Computed values

At the ωB97X-D3(BJ) level, gaseous IrH(CO)⁺ (doublet, cation of: carbonylhydridoiridium) shows a harmonic vibrational wavenumber (mode 1 of 6, in increasing order) of 393 cm-1, a harmonic vibrational wavenumber (mode 2 of 6, in increasing order) of 422 cm-1, a harmonic vibrational wavenumber (mode 3 of 6, in increasing order) of 528 cm-1, a harmonic vibrational wavenumber (mode 4 of 6, in increasing order) of 856 cm-1, a harmonic vibrational wavenumber (mode 5 of 6, in increasing order) of 2275 cm-1 and a harmonic vibrational wavenumber (mode 6 of 6, in increasing order) of 2462 cm-1. According to PBEsol at r²SCAN's lattice, a carbon interstitial defect (C_i) in Si (charge 0, C2v symmetry, local vibrational mode: the 2nd highest of 2, mainly a stretch of Si-C) has a harmonic vibrational frequency (64-site supercell, single k-point) of 893 cm-1. According to rev-vdW-DF2, the band of the bend of OH bonded to two Hf (the 3rd highest in wavenumber of 4 such; one mode per cell) at the reacting site after the step O-H* + Hf(OMe)4 → O-Hf(OMe)3* + MeOH on hydroxyl-terminated monoclinic HfO2(-111) with 2.3 terminal and 2.3 bridged OH per nm² (simulation cell of 1.3 nm²) (remark: such values missed their lab check in r2SCAN+rVV10; the product may have lower forms) has a harmonic wavenumber of 853 cm-1. According to ωB97X-D3(BJ), gaseous GaH2Cl (name: chlorodihydridogallium) has a harmonic vibrational wavenumber (mode 1 of 6, in increasing order) of 426 cm-1, a harmonic vibrational wavenumber (mode 2 of 6, in increasing order) of 508 cm-1, a harmonic vibrational wavenumber (mode 3 of 6, in increasing order) of 629 cm-1, a harmonic vibrational wavenumber (mode 4 of 6, in increasing order) of 750 cm-1, a harmonic vibrational wavenumber (mode 5 of 6, in increasing order) of 2058 cm-1 and a harmonic vibrational wavenumber (mode 6 of 6, in increasing order) of 2059 cm-1. According to rev-vdW-DF2, the band of the bend of OH bonded to two Al (the highest in wavenumber of 3 such; 4 modes per cell) at the reacting site before the step O-H* + O-HfCl3* → (O)2HfCl2* + HCl (earlier: HfCl4 binds at O-H and loses Cl as HCl) on α-Al2O3(0001) (hydroxylated, bridging OH: 15.3 nm⁻²) (simulation cell of 1.4 nm²) (remark: such values missed their lab check in r2SCAN+rVV10) has an intensity-weighted band centre (harmonic) of 930 cm-1. According to r²SCAN, a hydrogen interstitial defect (H_i) in 4H-SiC (4H polytype, charge -1, C3v symmetry, local vibrational mode: the 2nd highest of 2, 2-fold degenerate) has a harmonic wavenumber of 1463 cm-1, a harmonic vibrational frequency (96-site supercell, single k-point) of 1453 cm-1 and an ω_harm (defect H → D) of 1079 cm-1. According to HSE06 at r²SCAN's lattice, the phosphorus–fluorine complex (PSi–FO) in α-quartz SiO2 (P3221) (charge 0, C1 symmetry, local vibrational mode: the highest of 3, mostly of atoms other than the defect's P and F, in a phonon gap) (remark: its lab check passed, but had no case like this) has a harmonic wavenumber of 976 cm-1. At the rev-vdW-DF2 level, the band of the torsion of CH3 bonded to Si (2 modes per cell) at the reacting site after the step C-H* + SiMe3(NMe2) → C-SiMe3* + HNMe2 on diamond(111) with 1 ML of H (one on each surface C atom) (simulation cell of 0.9 nm²) (remark: the product may have lower forms; less sure, as it couples to atoms that were held) shows an intensity-weighted band centre (harmonic) of 324 cm-1. At the r²SCAN+rVV10 level, the band of the symmetric Ge-H stretch of GeH3 bonded to Ge (one mode per cell) at the reacting site before the step GeH3* → GeH* + H2(g) (at two bonded surface atoms (Ge-GeH3 and Ge-H)) on otherwise H-covered Ge(110) (1.4 nm² cell) shows a harmonic wavenumber of 2113 cm-1, an anharmonic frequency (Morse estimate) of 2035 cm-1 and a harmonic vibrational frequency upon H-to-D isotopic substitution of 1499 cm-1. At the rev-vdW-DF2 level, the band of the umbrella of CH3 bonded to N (mixed with the antisymmetric deformation of CH3 bonded to N; 7 modes per cell) at the reacting site after the step Hf(NMe2)4 → Hf(NMe2)3* + NMe2* on bare ruthenium (0001) substrate (simulation cell of 1.0 nm²) (remark: such values missed their lab check in r2SCAN+rVV10; the product may have lower forms) shows an intensity-weighted band centre (harmonic) of 1396 cm-1. At the r²SCAN+rVV10 level, the band of the scissor of NH2 bonded to Al and N (one mode per cell) at the reacting site after the step N2H4(g) → N2H3* + H* (at two bonded surface atoms (bare Al and bare N)) on clean AlN(10-10) (simulation cell of 1.2 nm²) (remark: the product may have lower forms) shows a harmonic wavenumber of 1631 cm-1 and a harmonic vibrational frequency upon H-to-D isotopic substitution of 1192 cm-1. At the RPBE at r²SCAN's lattice level, the vacancy–nitrogen complex (VIn–NO) in InGaZnO4 (P2/m) (Ga and Zn ordered in rows, charge +2, C1 symmetry, local vibrational mode: the 3rd highest of 3) (remark: its lab check passed, but had no case like this) shows a harmonic wavenumber of 832 cm-1. According to ωB97X-D3(BJ), gaseous ZrOBr (name: bromooxozirconium) has a harmonic vibrational wavenumber (mode 1 of 3, in increasing order) of 150 cm-1, a harmonic vibrational wavenumber (mode 2 of 3, in increasing order) of 294 cm-1 and a harmonic vibrational wavenumber (mode 3 of 3, in increasing order) of 1001 cm-1. According to r²SCAN+rVV10, the band of the rock of NH2 bonded to Ga (mixed with the wag of NH2 bonded to Ga; the 3rd highest in wavenumber of 3 such; 2 modes per cell) on GaN(0001) covered by 3/4 ML NH2 + 1/4 ML NH3 at Ga atop sites (simulation cell of 1.0 nm²) (remark: the slab has an unscreened polarization field) has an intensity-weighted band centre (harmonic) of 774 cm-1 and a harmonic vibrational frequency upon H-to-D isotopic substitution of 570 cm-1. At the r²SCAN level, a native silicon interstitial (Si_i) in beta-Si3N4 (charge +3, Cs symmetry, local vibrational mode: the 2nd highest of 2 found about its light atoms, mostly of atoms other than the defect's Si, in a phonon gap) (remark: its lab check passed, but had no case like this; further local modes may be missing; may lie within the host's longitudinal optical band) shows a harmonic wavenumber of 760 cm-1. According to rev-vdW-DF2, the band of the symmetric Hf-Cl stretch of Cl bonded to Hf (one mode per cell) at the reacting site after the step Si-H* + HfCl4 → Si-HfCl3* + HCl on dimerized 2×1 (100) surface of Si0.5Ge0.5 with one hydrogen atom chemisorbed on each dimer atom (simulation cell of 1.2 nm²) (remark: one random arrangement of the alloy; the product may have lower forms) has a harmonic wavenumber of 367 cm-1. At the ωB97X-D3(BJ) level, gaseous BiI2 (name: bismuth diiodide) shows a harmonic vibrational wavenumber (mode 1 of 3, in increasing order) of 58 cm-1, a harmonic vibrational wavenumber (mode 2 of 3, in increasing order) of 195 cm-1 and a harmonic vibrational wavenumber (mode 3 of 3, in increasing order) of 200 cm-1. At the ωB97X-D3(BJ) level, gaseous AlF2⁻ (singlet, anion of: aluminium difluoride) shows a harmonic vibrational wavenumber (mode 1 of 3, in increasing order) of 256 cm-1, a harmonic vibrational wavenumber (mode 2 of 3, in increasing order) of 631 cm-1 and a harmonic vibrational wavenumber (mode 3 of 3, in increasing order) of 653 cm-1. At the ωB97X-D3(BJ) level, gaseous NiOBr⁻ (triplet, anion of: bromooxonickel) shows a harmonic vibrational wavenumber (mode 1 of 4, in increasing order) of 123 cm-1, a harmonic vibrational wavenumber (mode 2 of 4, in increasing order) of 125 cm-1, a harmonic vibrational wavenumber (mode 3 of 4, in increasing order) of 248 cm-1 and a harmonic vibrational wavenumber (mode 4 of 4, in increasing order) of 888 cm-1. According to RPBE at r²SCAN's lattice, the hydrogen–carbon complex (H_i–C_O) in ordered Hf0.5Zr0.5O2 (Pc) (polar orthorhombic phase, Hf and Zr in alternate (001) planes, charge +1, at a 3-fold site of O, C1 symmetry, local vibrational mode: the 3rd highest of 4, a bend or wag of H across its bond to C) (remark: the structure may be metastable in r2SCAN) has a harmonic wavenumber of 857 cm-1. According to r²SCAN, the hydrogen–sodium complex (H_i–Na_Zn) in cubic ZnS (charge 0, C3v symmetry, local vibrational mode: the 4th highest of 8, mostly of atoms other than the defect's H and Na) (remark: may lie within the host's longitudinal optical band) has a harmonic wavenumber of 363 cm-1. According to ωB97X-D3(BJ), gaseous Ru(OH)⁻ (quintet, anion of: hydroxoruthenium) (remark: a ground state's spin is unsure) has a harmonic vibrational wavenumber (mode 1 of 3, in increasing order) of 471 cm-1, a harmonic vibrational wavenumber (mode 2 of 3, in increasing order) of 512 cm-1 and a harmonic vibrational wavenumber (mode 3 of 3, in increasing order) of 3868 cm-1. At the ωB97X-D3(BJ) level, gaseous C2F⁻ (singlet, anion of: fluoroethynyl radical) shows a harmonic vibrational wavenumber (mode 1 of 4, in increasing order) of 336 cm-1, a harmonic vibrational wavenumber (mode 2 of 4, in increasing order) of 337 cm-1, a harmonic vibrational wavenumber (mode 3 of 4, in increasing order) of 941 cm-1 and a harmonic vibrational wavenumber (mode 4 of 4, in increasing order) of 2114 cm-1. At the PBEsol at r²SCAN's lattice level, indium-site silicon (SiIn) in bixbyite In2O3 (Ia-3) (charge +1, S6 symmetry, local vibrational mode: the 3rd highest of 3 found about its light atoms, mostly of atoms other than the defect's Si, 2-fold degenerate, in a phonon gap) (remark: its lab check passed, but had no case like this; further local modes may be missing; may lie within the host's longitudinal optical band) shows a harmonic wavenumber of 260 cm-1.